Simulation summary

- LaPtAuIn [F-43m]: r²SCAN absorption of a small sphere in water (400 to 700 nm) 27 μm²/μm³, absorption of a small sphere in water (700 to 1350 nm) 3.2 μm²/μm³
- Rh3TiLa2P4 [P-4m2]: r²SCAN absorption of a small sphere in water (400 to 700 nm) 15 μm²/μm³, absorption of a small sphere in water (700 to 1350 nm) 6.3 μm²/μm³
- Mg3HfIn4 [I4/mmm]: r²SCAN absorption of a small sphere in water (400 to 700 nm) 9.7 μm²/μm³, absorption of a small sphere in water (700 to 1350 nm) 3.5 μm²/μm³
- Zn17AgY [R3m]: r²SCAN absorption of a small sphere in water (400 to 700 nm) 8.9 μm²/μm³, absorption of a small sphere in water (700 to 1350 nm) 2.9 μm²/μm³